Calculated properties

When ordered Mg0.5Hg0.5Se (Pmn2_1, orthorhombic) is calculated with r2SCAN+rVV10, the modulus of the mercury nuclear quadrupole coupling e²Qq/h is 12.6 MHz and the highest pure quadrupole resonance frequency of mercury is 7.23 MHz.
We ran DFT (r2SCAN) on intermetallic La6CoRh2Au (R3, rhombohedral) and found that its modulus of the gold nuclear quadrupole coupling e²Qq/h is 216 MHz and its highest pure quadrupole resonance frequency of gold is 108 MHz.
When Ca8ZnAl2 (C2/m) is calculated with DFT (r2SCAN), the modulus of the aluminum nuclear quadrupole coupling e²Qq/h is 4.58 MHz and the highest pure quadrupole resonance frequency of aluminum is 1.25 MHz.
We ran DFT (r2SCAN) on intermetallic Cu3Au3Zn (P6_3/m, hexagonal) and found that its modulus of the gold nuclear quadrupole coupling e²Qq/h is 59.8 MHz and its highest pure quadrupole resonance frequency of gold is 30.7 MHz.
We ran DFT (r2SCAN) on intermetallic CaIrGaSn (Cmc2_1, orthorhombic) and found that its modulus of the iridium nuclear quadrupole coupling e²Qq/h is 168 MHz and its highest pure quadrupole resonance frequency of iridium is 90.5 MHz.
We ran r2SCAN+rVV10 on C5H9AuBr3N (Pnma) and found that its modulus of the gold nuclear quadrupole coupling e²Qq/h is 285 MHz and its highest pure quadrupole resonance frequency of gold is 147 MHz.
When intermetallic BaSrAg (I4mm, tetragonal) is calculated with DFT (r2SCAN), the modulus of the strontium nuclear quadrupole coupling e²Qq/h is 8.03 MHz, the highest pure quadrupole resonance frequency of strontium is 1.34 MHz, the V_zz at the Ag nucleus is 2.02 ×10²¹ V/m² and the quadrupole asymmetry parameter for silver is 0.00.
We ran DFT (r2SCAN) on Ba2Pt6GeB (R-3m, rhombohedral) and found that its modulus of the boron nuclear quadrupole coupling e²Qq/h is 0.198 MHz and its highest pure quadrupole resonance frequency of boron is 0.099 MHz.
We ran DFT (r2SCAN) on intermetallic V2Ni6Ir (C2/m, monoclinic) and found that its modulus of the iridium nuclear quadrupole coupling e²Qq/h is 420 MHz and its highest pure quadrupole resonance frequency of iridium is 212 MHz.
We ran r2SCAN+U on copper zinc iridium oxide (Cu2ZnIrO6) (P1, triclinic) and found that its modulus of the iridium nuclear quadrupole coupling e²Qq/h is 131 MHz and its highest pure quadrupole resonance frequency of iridium is 68.2 MHz.
When intermetallic Ca2Ir3AuGa4 (P-4m2, tetragonal) is calculated with DFT (r2SCAN), the modulus of the gold nuclear quadrupole coupling e²Qq/h is 336 MHz and the highest pure quadrupole resonance frequency of gold is 168 MHz.
When calcium iridium germanide (Ca2IrGe2) (P4/mbm, tetragonal) is calculated with DFT (r2SCAN), the modulus of the iridium nuclear quadrupole coupling e²Qq/h is 602 MHz and the highest pure quadrupole resonance frequency of iridium is 301 MHz.
We ran DFT (r2SCAN) on intermetallic ThAl (Cmcm, orthorhombic) and found that its modulus of the aluminum nuclear quadrupole coupling e²Qq/h is 2.20 MHz and its highest pure quadrupole resonance frequency of aluminum is 0.660 MHz.
We ran DFT (r2SCAN) on V2Pt9Au (P4/mmm) and found that its modulus of the gold nuclear quadrupole coupling e²Qq/h is 81.8 MHz and its highest pure quadrupole resonance frequency of gold is 40.9 MHz.
When RuIrZn (I4mm) is calculated with DFT (r2SCAN), the modulus of the iridium nuclear quadrupole coupling e²Qq/h is 16.5 MHz and the highest pure quadrupole resonance frequency of iridium is 8.25 MHz.
When Ca2Ir2Cu (Immm) is calculated with DFT (r2SCAN), the modulus of the iridium nuclear quadrupole coupling e²Qq/h is 209 MHz and the highest pure quadrupole resonance frequency of iridium is 106 MHz.
We ran r2SCAN+U on MnIrAsO6 (P-31c, trigonal) and found that its modulus of the iridium nuclear quadrupole coupling e²Qq/h is 19.8 MHz and its highest pure quadrupole resonance frequency of iridium is 9.88 MHz.
We ran DFT (r2SCAN) on intermetallic ScAu2Zn3 (P6/mmm, hexagonal) and found that its modulus of the gold nuclear quadrupole coupling e²Qq/h is 66.2 MHz and its highest pure quadrupole resonance frequency of gold is 33.1 MHz.
When intermetallic Zr2IrGa8 (P4/mmm, tetragonal) is calculated with DFT (r2SCAN), the modulus of the iridium nuclear quadrupole coupling e²Qq/h is 166 MHz and the highest pure quadrupole resonance frequency of iridium is 83.2 MHz.
When RbAu(SeO4)2 (C2/m) is calculated with DFT (r2SCAN), the modulus of the gold nuclear quadrupole coupling e²Qq/h is 70.4 MHz and the highest pure quadrupole resonance frequency of gold is 35.5 MHz.
When intermetallic TaIrAl2 (P4/mmm, tetragonal) is calculated with DFT (r2SCAN), the modulus of the iridium nuclear quadrupole coupling e²Qq/h is 269 MHz and the highest pure quadrupole resonance frequency of iridium is 134 MHz.
When intermetallic V5Ru2Ir (I4/mmm, tetragonal) is calculated with DFT (r2SCAN), the modulus of the iridium nuclear quadrupole coupling e²Qq/h is 227 MHz and the highest pure quadrupole resonance frequency of iridium is 114 MHz.
We ran DFT (r2SCAN) on ZrIr2Zn (P4/mmm) and found that its modulus of the iridium nuclear quadrupole coupling e²Qq/h is 448 MHz and its highest pure quadrupole resonance frequency of iridium is 225 MHz.
When CuAu (C2/m) is calculated with DFT (r2SCAN), the modulus of the gold nuclear quadrupole coupling e²Qq/h is 81.4 MHz and the highest pure quadrupole resonance frequency of gold is 42.6 MHz.
We ran DFT (r2SCAN) on intermetallic EuAu2 (Imma, orthorhombic) and found that its modulus of the gold nuclear quadrupole coupling e²Qq/h is 271 MHz and its highest pure quadrupole resonance frequency of gold is 136 MHz.
When Y3RhIrPtZn3 (P-6, hexagonal) is calculated with DFT (r2SCAN), the modulus of the iridium nuclear quadrupole coupling e²Qq/h is 531 MHz, the highest pure quadrupole resonance frequency of iridium is 265 MHz, the V_zz at the Pt nucleus is 21.3 ×10²¹ V/m² and the quadrupole asymmetry parameter for platinum is 0.00.
When calcium gold nitride (Ca2AuN) (R-3m, rhombohedral) is calculated with DFT (r2SCAN), the modulus of the gold nuclear quadrupole coupling e²Qq/h is 213 MHz and the highest pure quadrupole resonance frequency of gold is 106 MHz.
When CsOsO3N (Pnma, orthorhombic) is calculated with DFT (r2SCAN), the modulus of the osmium nuclear quadrupole coupling e²Qq/h is 144 MHz and the highest pure quadrupole resonance frequency of osmium is 73.8 MHz.
When intermetallic Sc2OsGa (P4/mmm, tetragonal) is calculated with DFT (r2SCAN), the modulus of the osmium nuclear quadrupole coupling e²Qq/h is 380 MHz and the highest pure quadrupole resonance frequency of osmium is 190 MHz.
We ran DFT (r2SCAN) on intermetallic MnNi6Ir (P4/mmm, tetragonal) and found that its modulus of the iridium nuclear quadrupole coupling e²Qq/h is 69.7 MHz and its highest pure quadrupole resonance frequency of iridium is 34.8 MHz.
We ran DFT (r2SCAN) on intermetallic CaAu4Ga2 (I4/mmm, tetragonal) and found that its modulus of the gold nuclear quadrupole coupling e²Qq/h is 138 MHz, its highest pure quadrupole resonance frequency of gold is 77.0 MHz and its quadrupole asymmetry parameter for gallium is 0.00.
When intermetallic Ca2AuZn3Al4 (P-4m2, tetragonal) is calculated with DFT (r2SCAN), the modulus of the gold nuclear quadrupole coupling e²Qq/h is 113 MHz and the highest pure quadrupole resonance frequency of gold is 56.4 MHz.